r2SCAN predicts that orthorhombic Ti₂CN in #65 has a density of 5.148 g/cm³ and a mean distance to the nearest neighbour of 2.140 Å.

PBE gives orthorhombic In₄As₃Sb in #38 ((001) biaxial strain, ε = -4.5%) an energy relative to the unstrained cell of 28.26 meV/atom and a mean in-plane stress, positive in tension of -3.393 GPa.

LDA predicts that tetragonal ZrWO₅ in #107 (2.5 GPa) has a lattice constant a of 5.260 Å, a lattice constant c of 9.560 Å, a density of 4.459 g/cm³, a mean distance to the nearest neighbour of 1.854 Å, a shortest distance from Zr to its first shell of neighbours of 1.980 Å and a longest distance from Zr to its first shell of neighbours of 2.001 Å.

PBEsol gives monoclinic W₃MoSi₈ in #12 a shortest distance from Si to its first shell of neighbours of 2.585 Å and a longest distance from Si to its first shell of neighbours of 2.626 Å.

PBE+D3(BJ) gives gamma-InSe (4.5 GPa) a lowest optical phonon at the zone centre (negative if imaginary) of 42.81 cm⁻¹.

PBE+D3(BJ) predicts that rhombohedral AgBiS₂ in #166 has a lowest optical phonon at the zone centre (negative if imaginary) of 73.40 cm⁻¹.

r2SCAN predicts that cubic HgSO₄ in #216 (remark: doubtful: it includes the strain energy of another functional's geometry) has an energy of formation of -1.0 eV per atom. As measured, HgSO4 (Pmn21) has a formation enthalpy of -704.17 kJ/mol (298 K).

HSEsol gives trigonal Ge₂V₂Te₅ in #164 a largest spin moment on one atom of 2.099 μB.